Simulation summary

When an O atom (bonded to 1 In and 2 Ga; 3.88 Å from the defect) at interstitial H (charge -1; as a hydroxyl; nearest metals Ga at 2.3 Å, Ga at 2.4 Å, Ga at 2.6 Å, Ga at 2.7 Å and Ga at 2.8 Å) in amorphous oxide with a metal composition of In:Ga:Zn = 1:4:1 is calculated with LAK on r2SCAN geometries (remark: such values missed their lab check; a learned potential made the glass; metals trap two of the electrons, and in HSE06 such forms are almost never as stable as charge +1; includes a lasting rearrangement of the glass), the ¹⁷O quadrupole coupling constant (C_Q) is 4.62 MHz.

When an O atom (neighbours Ga at 1.97 Å (which has 5 O), In at 2.13 Å (6 O), In at 2.13 Å (6 O), In at 2.60 Å (5 O); 2.71 Å from the defect) at an O vacancy holding two H (charge 0; as two H on metals; the missing O was bonded to 4 In; nearest metals In at 2.1 Å, In at 2.2 Å, In at 2.4 Å, In at 2.6 Å and In at 3.8 Å) in amorphous In-Ga-Zn oxide (In:Ga:Zn = 3:1:1) is calculated with LAK on r2SCAN geometries (remark: such values missed their lab check; a learned potential made the glass; the structure isn't a minimum in HSE06), the ¹⁷O quadrupole coupling constant (C_Q) is 2.74 MHz and the η_Q is 0.49.

When an O atom (bonded to 1 Ga and 2 Zn at 1.85 to 1.97 Å) in amorphous GaZnO_x (Ga/Zn = 5/1) (quenched structure 6, no defects) is calculated with r2SCAN with semicore states (remark: such values missed their lab check; a learned potential made the glass; the sign means little, as η is near 1), the ¹⁷O quadrupole coupling constant (C_Q) is 4.36 MHz.

We ran LAK on r2SCAN geometries on an O atom (bonded to 3 In and 1 Zn; to 4 In and 1 Zn without the defect; 3.62 Å from the defect) at an O vacancy holding one H (charge -1; as H on metal; the missing O was bonded to 4 In; nearest metals In at 1.9 Å, In at 2.0 Å, In at 2.3 Å, In at 2.9 Å and Zn at 3.7 Å) in amorphous InZnO_x (In/Zn = 5/1) (remark: such values missed their lab check; a learned potential made the glass; it may ionize in a larger cell; metals trap two of the electrons, and in HSE06 such forms are almost never as stable as charge +1) and found that its ¹⁷O quadrupole coupling constant (C_Q) is -1.28 MHz.

We ran LAK on r2SCAN geometries on an O atom (bonded to 2 Ga at 1.78 to 1.81 Å) in amorphous Ga-Zn oxide (Ga:Zn = 2:1) (defect-free, quenched sample 4) (remark: such values missed their lab check; a learned potential made the glass) and found that its ¹⁷O quadrupole coupling constant (C_Q) is -4.31 MHz.

We ran LAK on r2SCAN geometries on an O atom (bonded to 1 In, 1 Ga and 1 Zn; 3.92 Å from the defect) at interstitial H (charge +1; as a hydroxyl; nearest metals Ga at 2.4 Å, Ga at 2.8 Å, Ga at 2.8 Å, Zn at 2.8 Å and Ga at 2.9 Å) in amorphous oxide with a metal composition of In:Ga:Zn = 1:2:1 (remark: such values missed their lab check; a learned potential made the glass; includes a lasting rearrangement of the glass) and found that its ¹⁷O quadrupole coupling constant (C_Q) is 4.22 MHz.

We ran HSE06 on r2SCAN geometries on an O atom (bonded to 2 In and 1 Ga; 3.03 Å from the defect) at an O vacancy holding one H (charge +1; as H on metal; the missing O was bonded to 1 In and 2 Ga; nearest metals Ga at 1.8 Å, In at 1.9 Å, Ga at 2.8 Å, Ga at 3.3 Å and Ga at 3.4 Å) in amorphous oxide with a metal composition of In:Ga:Zn = 2:3:1 (remark: such values missed their lab check; a learned potential made the glass) and found that its ¹⁷O quadrupole coupling constant (C_Q) is 5.07 MHz.

When an O atom (bonded to 3 Ga; 3.08 Å from the defect) at interstitial H (charge -1; as a hydroxyl; nearest metals Ga at 2.2 Å, Ga at 2.3 Å, Ga at 2.3 Å, Ga at 2.6 Å and Ga at 2.7 Å) in amorphous InGaO_x (In/Ga = 1/5) is calculated with LAK on r2SCAN geometries (remark: such values missed their lab check; a learned potential made the glass; metals trap two of the electrons, and in HSE06 such forms are almost never as stable as charge +1; includes a lasting rearrangement of the glass), the ¹⁷O quadrupole coupling constant (C_Q) is 4.02 MHz.

We ran r²SCAN on an O atom (bonded to 3 Ga; 3.19 Å from the defect) (the lower in coupling of 2 such) at interstitial H (charge -1; as a hydroxyl; nearest metals Ga at 2.4 Å, Ga at 2.5 Å, Ga at 2.6 Å, Ga at 2.6 Å and Ga at 2.9 Å) in Ga₂O₃ (amorphous) (remark: such values missed their lab check; a learned potential made the glass; metals trap two of the electrons; includes a lasting rearrangement of the glass) and found that its ¹⁷O quadrupole coupling constant (C_Q) is 2.99 MHz and its η_Q is 0.55.

When an O atom (bonded to 2 In and 1 Zn at 1.96 to 2.18 Å) in amorphous InZnO_x (In/Zn = 2/1) (quenched structure 8, no defects) is calculated with r2SCAN with semicore states (remark: such values missed their lab check; a learned potential made the glass), the ¹⁷O quadrupole coupling constant (C_Q) is -4.71 MHz.

When an O atom (bonded to 2 Ga and 1 Zn; 3.91 Å from the defect) at an O vacancy holding two H (charge +2; as one H on metal and a hydroxyl; the missing O was bonded to 2 Ga and 1 Zn; nearest metals Ga at 1.7 Å, Ga at 1.9 Å, Zn at 2.3 Å, Zn at 2.7 Å and Ga at 3.4 Å) in amorphous GaZnO_x (Ga/Zn = 1/1) is calculated with LAK on r2SCAN geometries (remark: such values missed their lab check; a learned potential made the glass), the ¹⁷O quadrupole coupling constant (C_Q) is 4.48 MHz.

When an O atom (bonded to 3 In and 1 Ga; 3.91 Å from the defect) at an O vacancy holding two H (charge 0; as two H on metals; the missing O was bonded to 2 In and 2 Ga; nearest metals Ga at 1.8 Å, In at 2.3 Å, Ga at 2.5 Å, In at 2.6 Å and Ga at 3.5 Å) in amorphous In-Ga oxide (In:Ga = 3:1) is calculated with HSE06 on r2SCAN geometries (remark: such values missed their lab check; a learned potential made the glass), the ¹⁷O quadrupole coupling constant (C_Q) is 4.23 MHz.

When an O atom (bonded to 2 In and 1 Ga; 3.89 Å from the defect) at an O vacancy (charge +2; the missing O was bonded to 1 In and 2 Ga; nearest metals Ga at 1.9 Å, Ga at 2.1 Å, In at 2.4 Å, In at 3.4 Å and In at 3.6 Å) in amorphous In-Ga oxide (In:Ga = 1:1) is calculated with r²SCAN (remark: such values missed their lab check; a learned potential made the glass; the sign means little, as η is near 1), the ¹⁷O quadrupole coupling constant (C_Q) is 4.52 MHz and the η_Q is 0.99.

We ran HSE06 on r2SCAN geometries on an O atom (bonded to 1 Ga and 2 Zn; to 1 Ga and 3 Zn without the defect; 1.45 Å from the defect) at interstitial H (charge -1; as a hydroxyl; nearest metals Zn at 2.2 Å, Zn at 2.4 Å, Zn at 2.5 Å, Zn at 2.6 Å and Zn at 2.7 Å) in amorphous GaZnO_x (Ga/Zn = 1/2) (remark: such values missed their lab check; a learned potential made the glass; metals trap two of the electrons, and in HSE06 such forms are almost never as stable as charge +1; includes a lasting rearrangement of the glass) and found that its ¹⁷O quadrupole coupling constant (C_Q) is -4.14 MHz.

When an O atom (bonded to 4 In; 2.84 Å from the defect) at an O vacancy holding two H (charge +2; as one H on metal and a hydroxyl; the missing O was bonded to 3 In; nearest metals In at 2.2 Å, In at 2.3 Å, In at 2.4 Å, In at 3.2 Å and In at 3.2 Å) in In₂O₃ (amorphous) is calculated with HSE06 on r2SCAN geometries (remark: such values missed their lab check; a learned potential made the glass), the ¹⁷O quadrupole coupling constant (C_Q) is -2.47 MHz.

When an O atom (bonded to 4 In at 2.10 to 2.27 Å) in amorphous In-Ga-Zn oxide (In:Ga:Zn = 10:1:1) (defect-free, quenched sample 6) is calculated with LAK on r2SCAN geometries (remark: such values missed their lab check; a learned potential made the glass), the ¹⁷O quadrupole coupling constant (C_Q) is 2.12 MHz.